First-principles data

1. MgZn3Se4 [P-43m], B on Se's site, an ordered alloy: r²SCAN (remark: this charge state isn't settled) distance from the B atom to its nearest neighbour, Zn (charge -1) 2.05 Å, displacement of the B atom from the lattice site (charge -1) 0.28 Å, distance from the B atom to its nearest neighbour, Zn (charge -2) 2.02 Å, displacement of the B atom from the lattice site (charge -2) 0.13 Å